With LDA (VWN), we obtain for VSe₂ (space group P3̄m1) (remark: not the ground state) a magnetization M of 0.00 Bohr magnetons per atom.
Calculations on RhCo (space group P6̄m2) with LDA yield a magnetization M of 1.04 Bohr magnetons per atom.
With PBE, we obtain for the (110) surface of CoCuAl2 (space group P4/mmm) (8.2 Å film) a magnetization M of 0.11 Bohr magnetons per atom.
Calculations on CdCoTe2 (space group R3m) with PBE (remark: not the ground state) yield a magnetization M of 0.46 Bohr magnetons per atom.